With DFT (r2SCAN), we obtain for the (102) surface of FePd2ZnP in P4/nmm a work function of 4.16 eV.